DFT results

We ran DFT-HSE06 on a titanium–silicon defect pair (TiHf–SiHf) in HfO2 in No. 29 (remark: the host may rearrange around Si_Hf–Ti_Hf(+2)) and found that its pairing energy for Si_Hf⁺¹ + Ti_Hf⁺¹ -> (Si_Hf–Ti_Hf)⁺² (energy cost of separating the pair) is 0.47 eV.
We ran DFT-r2SCAN on Mg on Si's site next to interstitial H in α-quartz SiO2 in P3221 and found that its pairing energy for Mg_Si⁻¹ + H_i⁺¹ -> (Mg_Si–H_i)⁰ (energy cost of separating the pair) is 2.38 eV and its pairing energy for Mg_Si⁻² + H_i⁺¹ -> (Mg_Si–H_i)⁻¹ (energy cost of separating the pair) is 3.45 eV.
We ran DFT-HSE06 on a hafnium–chlorine defect pair (HfZr–ClO) in monoclinic ZrO2 in No. 14 (remark: Cl_O–Hf_Zr(+3) has rearranged away from the named sites; the host may rearrange around Cl_O–Hf_Zr(+3); the host may rearrange around Cl_O(+3)) and found that its pairing energy for Cl_O⁺³ + Hf_Zr⁰ -> (Cl_O–Hf_Zr)⁺³ (energy cost of separating the pair) is 0.01 eV.
We ran DFT-HSE06 on a magnesium–gallium defect pair (MgGa–GaAs) in GaAs and found that its pairing energy for p-type limit, E_F = E_v (energy cost of separating the pair) is 0.71 eV, its pairing energy for E_F = E_v + E_g/2 (energy cost of separating the pair) is 0.34 eV, its pairing energy for n-type limit, E_F = E_c (energy cost of separating the pair) is -0.92 eV and its pairing energy for neutral pair from neutral constituents (energy cost of separating the pair) is 0.84 eV.
We ran DFT-HSE06 on P on Ge's site next to P on Si's site in zinc-blende SiGe in F-43m (an ordered alloy) (remark: P_Ge–P_Si(+2) can rearrange into a lower defect; P_Ge–P_Si can rearrange into a lower defect; P_Si(+1) can rearrange into a lower defect) and found that its pairing energy for p-type limit, E_F = E_v (energy cost of separating the pair) is -0.80 eV.
We ran DFT-HSE06 on a scandium–lanthanum defect pair (ScHf–LaZr) in HfZrO4 in No. 7 (an ordered alloy) (remark: the host may rearrange around La_Zr–Sc_Hf(+1); the host may rearrange around La_Zr(+1)) and found that its pairing energy for La_Zr⁺¹ + Sc_Hf⁰ -> (La_Zr–Sc_Hf)⁺¹ (energy cost of separating the pair) is 1.14 eV.
We ran DFT-HSE06 on a hafnium–aluminum defect pair (HfY–AlY) in C-type Y2O3 and found that its pairing energy for Al_Y⁺¹ + Hf_Y⁺¹ -> (Al_Y–Hf_Y)⁺² (energy cost of separating the pair) is -0.02 eV, its pairing energy for Al_Y⁰ + Hf_Y⁺¹ -> (Al_Y–Hf_Y)⁺¹ (energy cost of separating the pair) is 0.21 eV, its pairing energy for Al_Y⁰ + Hf_Y⁰ -> (Al_Y–Hf_Y)⁰ (energy cost of separating the pair) is 0.36 eV and its pairing energy for Al_Y⁻¹ + Hf_Y⁰ -> (Al_Y–Hf_Y)⁻¹ (energy cost of separating the pair) is 0.36 eV.
We ran DFT-r2SCAN on a vacancy of O next to a vacancy of O in α-quartz GeO2 in P3121 and found that its pairing energy for Va_O⁰ + Va_O⁰ -> (Va_O–Va_O)⁰ (energy cost of separating the pair) is 0.09 eV.
When a fluorine–carbon defect pair (F_i–C_i) in 4H-SiC is calculated with DFT-HSE06 (remark: the host may rearrange around C_i–F_i(+3)), the pairing energy for p-type limit, E_F = E_v (energy cost of separating the pair) is 1.74 eV.
When a hafnium–carbon defect pair (HfGa–CO) in monoclinic Ga2O3 is calculated with PBE0 (remark: the host may rearrange around C_O–Hf_Ga(+3); the host may rearrange around C_O(+2)), the pairing energy for C_O⁺² + Hf_Ga⁺¹ -> (C_O–Hf_Ga)⁺³ (energy cost of separating the pair) is -1.21 eV.
When a phosphorus–germanium defect pair (PSi–GeSi) in β-Si3N4 is calculated with DFT-HSE06, the pairing energy for p-type limit, E_F = E_v (energy cost of separating the pair) is 0.06 eV, the pairing energy for E_F = E_v + E_g/2 (energy cost of separating the pair) is 0.06 eV and the pairing energy for neutral pair from neutral constituents (energy cost of separating the pair) is 0.20 eV.
We ran DFT-r2SCAN on a zinc–carbon defect pair (ZnAl–CAl) in α-Al2O3 (remark: C_Al–Zn_Al(-3) has rearranged away from the named sites; the host may rearrange around C_Al–Zn_Al(-3); the host may rearrange around C_Al(-2)) and found that its pairing energy for C_Al⁻² + Zn_Al⁻¹ -> (C_Al–Zn_Al)⁻³ (energy cost of separating the pair) is 0.11 eV.
When a zinc–indium defect pair (ZnGa–InGa) in GaN is calculated with DFT-HSE06, the pairing energy for p-type limit, E_F = E_v (energy cost of separating the pair) is 0.04 eV, the pairing energy for E_F = E_v + E_g/2 (energy cost of separating the pair) is -0.01 eV, the pairing energy for n-type limit, E_F = E_c (energy cost of separating the pair) is -0.01 eV and the pairing energy for neutral pair from neutral constituents (energy cost of separating the pair) is 0.04 eV.
We ran DFT-HSE06 on Be on Al's site next to Li on Al's site in wurtzite AlN in P63mc and found that its pairing energy for Be_Al⁰ + Li_Al⁺¹ -> (Be_Al–Li_Al)⁺¹ (energy cost of separating the pair) is 0.26 eV, its pairing energy for Be_Al⁰ + Li_Al⁰ -> (Be_Al–Li_Al)⁰ (energy cost of separating the pair) is 0.31 eV, its pairing energy for Be_Al⁻¹ + Li_Al⁰ -> (Be_Al–Li_Al)⁻¹ (energy cost of separating the pair) is 0.38 eV, its pairing energy for Be_Al⁻¹ + Li_Al⁻¹ -> (Be_Al–Li_Al)⁻² (energy cost of separating the pair) is -0.11 eV and its pairing energy for Be_Al⁻¹ + Li_Al⁻² -> (Be_Al–Li_Al)⁻³ (energy cost of separating the pair) is -1.11 eV.
When a vacancy–vacancy defect pair (VO–VIn) in cubic In2O3 is calculated with DFT-HSE06 (remark: the host may rearrange around v_In–v_O(+2)), the pairing energy for E_F = E_v + E_g/2 (energy cost of separating the pair) is 1.33 eV.
When an antimony–carbon defect pair (SbGe–CGe) in Ge is calculated with DFT-r2SCAN, the pairing energy for C_Ge⁰ + Sb_Ge⁺¹ -> (C_Ge–Sb_Ge)⁺¹ (energy cost of separating the pair) is 0.01 eV.